Task: estimate the DD-RSH-CAM result for K2LiYI6 [R3].
Answer: theoretical electronic band gap 5.64 eV

Q: What does HSE12s give for CuCN2 (copper carbodiimide) [Cmcm, No. 63] (remark: doubtful: a missing or small moment may come from starting with too little spin, or none)?
A: The theoretical electronic band gap is 0.00 eV.

Task: estimate the WC result for Na2AuCoO4 [Cm, No. 8] (biaxially strained by +0.75% in the (100) plane).
Answer: theoretical electronic band gap 0.56 eV

Q: What does r2SCAN+D3(BJ)-ATM+SOC give for TaW2Mo [Immm, No. 71] (pressurized to 4 GPa)?
A: The theoretical electronic band gap is 0.00 eV.

Q: What does DD-r2SCANH give for Ga5P4Sb [Imm2]?
A: The theoretical electronic band gap is 1.46 eV.

Q: What does TM give for HfSn2S6 [P-31m]?
A: The theoretical electronic band gap is 0.78 eV.

Q: What does GLLB-SC give for bct silicon [I4/mmm, No. 139] (uniaxial [001] strain of -0.75%)?
A: The theoretical electronic band gap is 0.52 eV.
As measured, unstrained Si (Fd-3m) has a band gap of 1.1 eV (bulk).

Q: What does HSE06 hybrid DFT give for rhombohedral aluminum carbide (strained +1.8% in shear between [0001] and [11-20])?
A: The theoretical electronic band gap is 2.12 eV.
Experimentally, unstrained Al4C3 (R-3m) has a band gap of 3.0 eV (approximate value).